Calculated properties

EV93 predicts that a sheet of Sb₂S₃ (space group P2₁/m, #11) (1 layer thick) has an ionization potential of 4.7 eV.

MS1 predicts that the (11-20) surface plane of NaAg₂TlSe₂ (space group P-3m1, #164) (thickness t = 11.1 Å) has an ionization potential of 4.5 eV.

rev-vdW-DF2 gives a sheet of InSiS₃ (space group P-31m, #162) (1 layer thick) an ionization potential of 6.5 eV.

rev-vdW-DF2 predicts that a sheet of CdSn₅O₆ (space group Pm, #6) (2L) (remark: doubtful) has an ionization potential of 4.2 eV.